Computed values

Compound, Symmetry, Case, Theory, Directionally averaged electron mobility at 300 K [cm² V⁻¹ s⁻¹], "Hole mobility at 300 K averaged over x, y and z [cm² V⁻¹ s⁻¹]"
tetragonal AlBN2, No. 115, +2.25% shear strain between [100] and [001], PBEsol on HSE06 bands + spin-orbit coupling, 635.5, 86.66